DFT results

When Pt(acac)2 precursor on bare Cu(111) (coverage 0.67 per nm², intact) is calculated with r2SCAN+rVV10, the shortest adsorbate–surface Pt–Cu distance is 2.95 angstrom and the largest change in Pt-O bond length on adsorption is 0.013 angstrom.